First-principles data

Compound; Symmetry; Theory; Interband ε2 (3 eV); Interband ε2 (5 eV)
Al1 Ga2 Hf3 Ni1 Rh2; Amm2, no. 38; r²SCAN; 17; 12